Relaxed structures from a DFT study of interstitial H near the interface of SiO2 on Si0.5Ge0.5(001) strained to Si

They can include metastable forms and reference structures, such as a clean host or a free molecule. Learned potentials proposed many of the starting structures, and made any amorphous part.

A periodic cell (Ge44H7O69Si89, charge +1), relaxed in HSE06:
209
Lattice="10.8886 0 0 0 10.8886 0 0.5626 0.159 30.5215" pbc="T T T"
O 2.871 8.137 0.136
O 8.379 2.644 0.265
Si 4.396 4.133 0.626
Si 1.714 7.051 0.584
Si 3.944 9.29 0.633
Si 1.301 1.167 0.711
Si 7.282 1.533 0.788
Si 9.445 3.765 0.842
Si 7.483 7.313 0.798
Si 9.123 9.058 0.918
Si 2.819 5.385 1.879
Si 8.313 5.463 2.016
Ge 0.18 8.184 1.995
Ge 5.615 8.216 1.97
Si 2.808 10.836 2.008
Ge 5.703 2.779 2.053
Ge 0.128 2.623 2.157
Si 8.268 10.838 2.174
Ge 4.206 6.749 3.329
Ge 4.203 1.369 3.363
Si 1.545 4.073 3.395
Ge 9.697 6.772 3.448
Si 7.008 4.139 3.482
Si 1.499 9.539 3.459
Si 6.871 9.538 3.512
Ge 9.651 1.272 3.577
Si 2.886 2.754 4.795
Ge 5.557 5.419 4.848
Si 2.88 8.158 4.763
Si 8.302 8.183 4.813
Si 8.323 2.758 4.86
Ge 0.179 5.38 4.857
Ge 0.152 10.799 4.95
Ge 5.519 10.892 4.885
Ge 1.555 1.377 6.24
Si 4.191 4.07 6.246
Ge 1.569 6.802 6.228
Ge 6.973 6.811 6.238
Si 4.152 9.499 6.234
Ge 6.965 1.385 6.252
Si 9.662 4.059 6.264
Si 9.609 9.475 6.284
Si 8.304 5.399 7.628
Ge 0.149 8.159 7.649
Ge 5.576 8.205 7.644
Si 2.842 10.845 7.639
Si 8.289 10.857 7.65
Ge 0.157 2.736 7.673
Ge 5.587 2.765 7.662
Si 2.871 5.409 7.651
Ge 4.184 1.351 9.022
Ge 9.649 6.759 9.039
Ge 9.631 1.343 9.071
Si 1.547 4.075 9.061
Si 6.986 4.089 9.064
Ge 4.202 6.801 9.067
Si 1.51 9.522 9.052
Si 6.949 9.543 9.059
Si 2.888 2.74 10.447
Si 8.299 8.166 10.395
Si 8.303 2.751 10.475
Ge 5.606 5.414 10.474
Ge 11.036 5.379 10.459
Si 2.852 8.206 10.454
Ge 11.025 10.838 10.479
Ge 5.556 10.888 10.454
Si 9.594 9.477 11.816
Ge 1.563 1.353 11.854
Ge 6.914 1.403 11.882
Si 4.22 4.068 11.864
Si 9.66 4.064 11.882
Ge 1.54 6.779 11.851
Ge 7.007 6.814 11.87
Si 4.166 9.57 11.856
Si 2.914 5.411 13.25
Ge 10.956 8.12 13.211
Ge 5.583 8.245 13.195
Si 8.221 10.799 13.171
Ge 11.069 2.726 13.258
Si 8.341 5.414 13.282
Si 2.866 10.885 13.322
Ge 5.556 2.794 13.374
Ge 9.607 1.245 14.495
Si 1.593 4.075 14.641
Ge 4.269 6.849 14.621
Si 1.46 9.446 14.556
Si 7.018 4.15 14.735
Si 6.911 9.54 14.666
Ge 4.168 1.393 14.824
Ge 9.637 6.78 14.756
Si 8.372 2.658 15.947
Si 10.934 10.721 15.858
Si 2.805 8.167 15.961
Ge 11.132 5.386 16.072
Ge 5.82 5.714 16.115
Si 8.255 8.235 16.072
Si 3.014 2.996 16.211
Ge 5.617 10.885 16.174
O 1.072 0.877 16.587
Si 10.075 3.612 17.219
Si 4.231 4.598 17.346
Si 7.319 1.17 17.409
Si 1.833 6.575 17.38
Si 3.978 9.6 17.355
Si 9.431 9.75 17.352
Si 0.797 2.01 17.709
O 2.288 2.66 17.695
Ge 6.943 7.185 17.774
O 3.07 5.633 17.893
O 8.414 10.931 17.894
H 3.061 10.552 18.038
O 5.024 3.971 18.621
H 9.636 4.017 18.565
O 6.822 2.02 18.708
O 1.111 7.204 18.694
O 9.997 8.951 18.669
Si 5.338 8.561 18.891
O 11.209 1.244 19.051
Si 6.331 3.409 19.374
O 7.551 4.484 19.421
Si 10.645 7.67 19.426
O 9.605 6.417 19.469
Si 8.025 6.032 19.648
O 5.93 9.858 19.729
O 4.769 7.538 20.048
Si 10.934 1.26 20.634
O 5.858 3.114 20.875
O 11.065 8.155 20.911
O 9.348 1.2 21.015
O 0.681 2.622 21.188
O 7.761 6.337 21.237
Si 5.648 10.418 21.224
O 0.715 10.796 21.238
O 4.661 0.801 21.298
O 3.272 2.985 21.528
Si 4.73 2.356 21.735
Si 4.583 7.686 21.651
O 7.054 10.894 21.835
O 1.606 4.982 21.923
Si 10.95 9.453 21.861
O 3.062 7.283 22.01
Si 8.606 0.252 22.107
Si 1.797 3.362 22.074
O 4.946 9.215 22.06
O 9.371 9.718 22.12
O 5.549 6.702 22.485
Si 7.042 6.132 22.673
Si 2.349 6.091 22.829
O 7.011 4.579 23.148
O 5.236 2.546 23.266
O 0.796 9.176 23.266
O 8.737 0.931 23.562
O 1.54 2.843 23.581
O 3.494 5.27 23.626
O 1.366 6.714 23.946
O 7.746 6.984 23.866
Si 6.227 3.518 24.094
H 2.004 3.26 24.309
Si 0.689 8.087 24.441
O 10.052 7.775 24.789
O 7.233 2.58 24.944
Si 8.101 1.223 24.999
O 5.362 4.368 25.171
Si 3.954 5.14 25.151
Si 8.612 7.239 25.198
O 7.196 10.84 25.488
O 2.777 4.247 25.831
O 4.098 6.594 25.829
O 1.387 8.666 25.767
O 9.345 1.456 26.015
O 8.749 5.844 26.024
O 7.983 8.385 26.178
O 5.461 8.863 26.294
Si 6.914 9.569 26.448
H 2.848 10.632 26.433
O 0.809 2.683 26.657
Si 4.57 7.661 26.942
Si 2.172 9.433 26.935
Si 10.192 2.271 27.102
Si 2.085 3.568 27.112
O 9.406 3.638 27.471
Si 9.009 5.216 27.487
O 3.257 8.389 27.562
O 3.183 2.613 27.812
O 5.37 4.132 27.937
O 5.425 6.823 28.044
O 7.026 10.155 27.985
O 1.657 4.742 28.122
O 1.091 9.924 28.074
O 10.234 6.049 28.18
O 10.38 1.204 28.342
O 5.432 1.443 28.297
O 7.652 5.386 28.345
Si 4.614 2.821 28.528
Si 6.065 5.443 28.607
Si 6.197 0.216 29.028
Si 11.075 10.824 29.031
Si 0.607 5.522 29.059
H 9.02 9.685 29.119
O 9.831 9.788 29.643
O 1.424 6.71 29.789
O 5.132 10.185 29.825
H 7.812 7.316 29.863
O 7.301 0.859 30.008
H 2.445 2.105 30.138
O 4.398 3.148 30.101
O 10.892 4.478 30.118
O 5.795 5.366 30.209
O 0.853 0.259 30.44

A periodic cell (Ge44H7O69Si89, net moment 1 μB), relaxed in HSE06:
209
Lattice="10.8886 0 0 0 10.8886 0 0.5626 0.159 30.5215" pbc="T T T"
Si 7.001 2.148 0.115
O 2.88 8.143 0.174
O 8.556 2.606 0.266
Si 1.681 7.099 0.601
Si 1.331 1.195 0.714
Si 4.376 4.193 0.661
Si 3.961 9.29 0.661
Si 7.51 7.33 0.782
Si 9.091 9.132 0.753
Si 9.538 3.779 0.873
Si 2.778 5.415 1.908
Ge 5.745 2.792 2.04
Si 8.344 5.478 2.005
Ge 5.636 8.193 1.98
Ge 0.109 8.254 1.972
Si 2.82 10.841 2.015
Ge 0.154 2.598 2.208
Si 8.214 10.785 2.171
Ge 4.252 1.349 3.344
Ge 4.205 6.75 3.337
Si 1.564 4.056 3.426
Ge 9.732 6.776 3.444
Si 1.493 9.535 3.446
Ge 9.594 1.25 3.538
Si 7.045 4.145 3.469
Si 6.899 9.487 3.538
Si 2.931 2.736 4.794
Ge 5.567 5.406 4.835
Si 8.323 8.139 4.837
Si 2.88 8.164 4.765
Si 8.331 2.75 4.862
Ge 0.188 5.371 4.864
Ge 0.133 10.795 4.926
Ge 5.547 10.865 4.883
Ge 1.56 1.36 6.218
Ge 1.579 6.794 6.229
Si 4.159 9.496 6.235
Ge 6.975 1.373 6.253
Si 9.673 4.047 6.268
Si 4.215 4.059 6.25
Ge 6.981 6.779 6.251
Si 9.62 9.464 6.286
Si 2.885 5.399 7.65
Si 8.311 5.372 7.641
Ge 5.584 8.192 7.641
Si 2.842 10.833 7.636
Ge 0.177 2.723 7.666
Ge 5.601 2.75 7.669
Ge 0.161 8.15 7.652
Si 8.299 10.846 7.652
Ge 4.186 1.339 9.021
Ge 9.656 6.747 9.039
Ge 9.647 1.331 9.069
Si 1.559 4.063 9.059
Si 6.997 4.066 9.078
Ge 4.213 6.79 9.07
Si 1.52 9.508 9.057
Si 6.958 9.53 9.058
Si 8.307 8.153 10.398
Si 2.896 2.729 10.45
Si 8.318 2.731 10.484
Ge 5.615 5.399 10.478
Ge 11.044 5.366 10.458
Si 2.862 8.191 10.459
Ge 11.033 10.824 10.482
Ge 5.56 10.874 10.452
Si 9.602 9.463 11.819
Ge 1.572 1.34 11.857
Ge 6.922 1.383 11.884
Si 4.229 4.054 11.869
Si 9.672 4.051 11.886
Ge 1.548 6.764 11.854
Ge 7.016 6.8 11.873
Si 4.175 9.557 11.859
Ge 10.965 8.104 13.215
Ge 5.591 8.23 13.199
Si 8.228 10.781 13.177
Ge 11.078 2.712 13.262
Si 2.922 5.396 13.256
Si 8.35 5.399 13.286
Si 2.874 10.871 13.325
Ge 5.566 2.779 13.377
Ge 9.614 1.231 14.498
Si 1.601 4.06 14.647
Ge 4.275 6.835 14.626
Si 1.469 9.431 14.561
Si 7.026 4.136 14.74
Si 6.918 9.522 14.672
Ge 4.177 1.378 14.828
Ge 9.645 6.765 14.761
Si 10.941 10.706 15.861
Si 8.38 2.643 15.952
Si 2.812 8.152 15.97
Ge 11.139 5.37 16.079
Ge 5.827 5.699 16.121
Si 8.26 8.216 16.079
Si 3.022 2.98 16.215
Ge 5.625 10.868 16.179
O 1.079 0.859 16.594
Si 10.084 3.594 17.226
Si 7.327 1.153 17.412
Si 4.239 4.583 17.351
Si 1.838 6.56 17.388
Si 3.988 9.583 17.365
Si 9.438 9.733 17.354
Si 0.806 1.992 17.716
O 2.297 2.642 17.7
Ge 6.949 7.167 17.785
O 3.077 5.617 17.899
O 8.422 10.915 17.897
H 3.072 10.537 18.046
O 5.031 3.955 18.625
H 9.645 3.998 18.573
O 6.826 2.002 18.711
O 1.115 7.185 18.703
O 10.004 8.933 18.669
Si 5.347 8.544 18.905
O 11.222 1.226 19.057
Si 6.335 3.39 19.381
O 7.556 4.463 19.425
Si 10.649 7.655 19.434
O 9.609 6.401 19.474
Si 8.03 6.011 19.661
O 5.94 9.84 19.74
O 4.776 7.521 20.06
Si 10.94 1.244 20.641
O 5.859 3.09 20.877
O 11.064 8.144 20.916
O 9.352 1.186 21.009
O 0.687 2.608 21.19
O 7.767 6.31 21.247
Si 5.656 10.402 21.237
O 0.718 10.78 21.247
O 4.662 0.78 21.301
O 3.274 2.965 21.523
Si 4.73 2.336 21.742
Si 4.593 7.666 21.666
O 7.059 10.891 21.842
O 1.613 4.965 21.928
Si 10.949 9.438 21.874
O 3.071 7.261 22.02
Si 8.613 0.249 22.116
Si 1.803 3.346 22.082
O 4.957 9.196 22.069
O 9.37 9.709 22.121
O 5.561 6.682 22.493
Si 7.051 6.101 22.689
Si 2.353 6.072 22.845
O 7.006 4.543 23.143
O 5.228 2.525 23.271
O 0.793 9.157 23.274
O 8.759 0.943 23.558
O 1.547 2.817 23.582
O 3.492 5.244 23.637
O 1.363 6.7 23.947
O 7.763 6.936 23.879
Si 6.223 3.493 24.105
H 1.994 3.227 24.327
Si 0.688 8.072 24.459
O 10.05 7.753 24.79
O 7.226 2.552 24.945
Si 8.115 1.204 25.005
O 5.363 4.352 25.172
Si 3.942 5.105 25.169
Si 8.616 7.212 25.223
O 7.213 10.803 25.435
O 2.777 4.182 25.823
O 4.056 6.558 25.847
O 1.393 8.649 25.771
O 9.344 1.456 26.023
O 8.771 5.82 26.05
O 7.963 8.36 26.168
O 5.447 8.821 26.191
Si 6.888 9.547 26.413
H 2.829 10.634 26.396
O 0.787 2.685 26.69
Si 4.556 7.665 26.915
Si 2.155 9.453 26.944
Si 2.068 3.56 27.133
Si 10.18 2.235 27.155
O 9.38 3.609 27.518
Si 8.995 5.191 27.524
O 3.268 8.416 27.548
O 3.155 2.623 27.871
O 5.296 4.176 27.946
O 6.902 10.162 27.916
O 5.426 6.855 28.022
O 1.656 4.79 28.083
O 1.09 9.939 28.064
O 10.207 6.016 28.243
O 7.615 5.384 28.339
O 10.363 1.173 28.37
O 5.406 1.465 28.358
Si 4.593 2.848 28.574
Si 6.03 5.472 28.615
Si 6.189 0.202 29.026
Si 0.634 5.545 29.072
Si 11.022 10.754 29.082
H 7.044 3.194 29.577
O 9.909 9.743 29.698
O 1.454 6.749 29.771
H 7.763 7.246 29.879
O 5.138 10.182 29.854
O 7.329 0.807 30.014
O 4.388 3.195 30.145
H 2.49 2.234 30.238
O 11.026 4.501 30.183
O 5.734 5.433 30.216
O 0.958 0.312 30.392

A periodic cell (Ge44H7O69Si89, charge -1), relaxed in HSE06:
209
Lattice="10.8886 0 0 0 10.8886 0 0.5626 0.159 30.5215" pbc="T T T"
O 2.853 8.147 0.195
O 8.59 2.612 0.266
Si 7.116 1.837 0.375
Si 1.661 7.099 0.622
Si 1.327 1.225 0.74
Si 4.387 4.191 0.672
Si 3.935 9.301 0.653
Si 7.525 7.36 0.799
Si 9.09 9.186 0.799
Si 9.536 3.778 0.882
Si 2.779 5.422 1.899
Si 8.121 0.107 1.981
Si 8.334 5.486 2.009
Ge 5.636 8.235 1.968
Ge 0.101 8.269 1.976
Si 2.823 10.867 2.03
Ge 5.725 2.816 2.064
Ge 0.145 2.617 2.244
Ge 4.208 6.776 3.322
Ge 4.234 1.396 3.372
Si 1.564 4.083 3.434
Ge 9.719 6.796 3.442
Si 1.492 9.549 3.447
Si 6.929 9.608 3.44
Ge 9.565 1.227 3.517
Si 7.03 4.162 3.484
Si 2.912 2.764 4.815
Si 8.338 2.761 4.848
Ge 5.567 5.442 4.838
Si 2.883 8.181 4.759
Si 8.306 8.216 4.779
Ge 0.178 5.396 4.864
Ge 0.126 10.82 4.913
Ge 5.55 10.887 4.862
Ge 1.541 1.382 6.219
Ge 6.97 1.396 6.242
Ge 1.577 6.816 6.224
Ge 6.981 6.845 6.219
Si 4.162 9.522 6.223
Si 4.212 4.09 6.251
Si 9.662 4.068 6.26
Si 9.616 9.487 6.27
Si 2.878 5.422 7.649
Si 8.301 5.416 7.614
Ge 0.153 8.173 7.641
Ge 5.581 8.222 7.636
Si 2.837 10.858 7.624
Si 8.293 10.867 7.641
Ge 0.162 2.747 7.666
Ge 5.6 2.773 7.661
Ge 4.184 1.361 9.011
Ge 9.653 6.769 9.029
Si 1.516 9.529 9.045
Ge 9.637 1.35 9.064
Si 1.554 4.081 9.056
Si 6.995 4.099 9.059
Ge 4.211 6.813 9.063
Si 6.956 9.553 9.054
Si 2.893 2.746 10.445
Si 8.304 8.172 10.392
Ge 5.555 10.895 10.446
Si 8.311 2.758 10.472
Ge 5.61 5.418 10.47
Ge 11.037 5.384 10.451
Si 2.857 8.213 10.451
Ge 11.028 10.842 10.473
Ge 1.568 1.355 11.85
Ge 1.544 6.781 11.845
Si 9.6 9.481 11.815
Ge 6.918 1.405 11.876
Si 4.226 4.072 11.864
Si 9.667 4.067 11.88
Ge 7.013 6.815 11.866
Si 4.171 9.575 11.853
Si 2.916 5.411 13.249
Ge 10.962 8.119 13.21
Ge 5.586 8.245 13.192
Si 8.224 10.8 13.171
Ge 11.073 2.726 13.255
Si 8.345 5.413 13.281
Si 2.868 10.885 13.32
Ge 5.561 2.793 13.373
Ge 9.613 1.244 14.497
Si 1.597 4.071 14.641
Ge 4.272 6.849 14.62
Si 1.466 9.443 14.558
Si 7.024 4.146 14.735
Si 6.915 9.534 14.665
Ge 4.173 1.389 14.824
Ge 9.642 6.776 14.755
Si 10.937 10.713 15.859
Si 8.376 2.652 15.952
Si 2.809 8.163 15.968
Ge 11.134 5.377 16.075
Ge 5.822 5.707 16.114
Si 8.255 8.224 16.074
Si 3.017 2.989 16.21
Ge 5.62 10.875 16.176
O 1.076 0.859 16.603
Si 10.082 3.6 17.226
Si 4.234 4.592 17.343
Si 7.322 1.158 17.408
Si 1.835 6.567 17.381
Si 3.99 9.585 17.368
Si 9.433 9.738 17.35
Si 0.803 1.998 17.719
O 2.293 2.651 17.698
Ge 6.948 7.167 17.78
O 3.074 5.626 17.897
O 8.42 10.922 17.897
H 3.077 10.537 18.059
O 5.024 3.959 18.618
H 9.649 4.004 18.575
O 6.817 2.002 18.71
O 1.111 7.191 18.699
O 9.998 8.937 18.668
Si 5.349 8.538 18.904
O 11.228 1.232 19.065
Si 6.326 3.39 19.375
O 7.55 4.46 19.419
Si 10.644 7.657 19.43
O 9.605 6.403 19.47
Si 8.026 6.008 19.657
O 5.949 9.83 19.743
O 4.781 7.514 20.061
Si 10.939 1.238 20.648
O 5.845 3.09 20.871
O 11.064 8.14 20.912
O 9.35 1.173 21.008
O 0.679 2.602 21.206
O 7.77 6.292 21.247
Si 5.66 10.392 21.238
O 4.665 0.77 21.292
O 0.717 10.773 21.252
O 3.266 2.945 21.528
Si 4.727 2.324 21.741
Si 4.6 7.653 21.669
O 7.061 10.883 21.847
O 1.613 4.954 21.939
Si 10.95 9.428 21.88
O 3.081 7.241 22.023
Si 8.616 0.239 22.122
Si 1.8 3.335 22.098
O 4.959 9.186 22.069
O 9.37 9.698 22.122
O 5.572 6.673 22.494
Si 7.058 6.08 22.693
Si 2.364 6.057 22.856
O 7.002 4.521 23.14
O 5.232 2.503 23.266
O 0.795 9.142 23.276
O 8.772 0.934 23.559
O 1.546 2.802 23.594
O 3.498 5.216 23.638
O 7.782 6.907 23.876
O 1.381 6.694 23.956
Si 6.226 3.468 24.108
H 1.982 3.207 24.35
Si 0.698 8.062 24.472
O 10.062 7.729 24.79
O 7.231 2.526 24.939
Si 8.123 1.179 25.012
O 5.361 4.321 25.172
Si 3.937 5.067 25.178
Si 8.628 7.184 25.23
O 7.22 10.771 25.411
O 2.769 4.142 25.819
O 1.401 8.65 25.777
O 4.038 6.518 25.851
O 9.351 1.434 26.026
O 8.781 5.795 26.056
O 5.448 8.76 26.121
O 7.969 8.339 26.154
Si 6.872 9.51 26.383
H 2.857 10.615 26.399
O 0.801 2.654 26.708
Si 4.568 7.628 26.904
Si 2.178 9.441 26.958
Si 10.188 2.209 27.169
Si 2.08 3.534 27.155
O 9.396 3.589 27.508
Si 9.011 5.168 27.537
O 3.29 8.392 27.539
O 3.182 2.616 27.881
O 6.832 10.107 27.878
O 5.332 4.149 27.951
O 5.454 6.824 27.997
O 1.667 4.776 28.086
O 1.123 9.932 28.077
O 10.229 5.998 28.235
O 10.367 1.137 28.369
O 5.411 1.442 28.352
O 7.639 5.366 28.354
Si 4.624 2.831 28.597
Si 6.054 5.447 28.627
Si 6.151 0.15 29.014
Si 0.649 5.537 29.083
Si 11.044 10.737 29.103
O 9.952 9.714 29.717
O 1.46 6.751 29.77
O 5.041 10.157 29.798
H 7.04 2.917 29.863
H 7.789 7.273 29.893
O 7.31 0.615 30.017
O 4.384 3.201 30.152
O 11.042 4.507 30.2
O 5.741 5.433 30.218
H 2.479 2.276 30.269
O 0.981 0.332 30.395
